Computed values

Compound	Symmetry	Theory	Direct absorption edge (α = 1 μm⁻¹) [eV]	Computed optical absorption onset relative to E_g [eV]	Direct absorption edge (α = 10 μm⁻¹) [eV]	Direct optical absorption coefficient α at λ = 589 nm [per μm]	Photovoltaic efficiency limit of a 0.5 μm film from direct optical transitions [%]
TcH3C2O2Cl2	P-1	r2SCAN+rVV10 shifted to the HSE06 gap	2.96	0.02	3.02	0.00	4.4
Cl2Cu3O2	P-1	r2SCAN+rVV10 shifted to the HSE06 gap	2.91	0.26	3.21	0.00	5.2